Simulation summary

At the HSEsol level, a (11-20) film of MgSc2Au4In (about 12 Å thick ({110} on the underlying cubic axes)) shows a computed band gap of 0.00 eV.